Simulation summary

α-cristobalite SiO2(101) surface with 4.9 single silanol groups per nm², gain peak (mostly the O-H stretch of weakly hydrogen-bonded OH bonded to Si) in the infrared difference spectrum (after less before, reacting groups only, field normal to the surface, 20 cm-1 line width) of the step O-SiMe3* + Si2Cl6 → O-Si(SiCl3)Cl2* + SiMe3Cl (earlier: SiMe3(NMe2) binds at O-H and loses NMe2 as HNMe2; SiCl3 = trichlorosilyl), supercell cross-section 1.6 nm²; r2SCAN+rVV10 (remark: such values missed their lab check in r2SCAN+rVV10; the product may have lower forms); band position (harmonic approximation): 3759 cm-1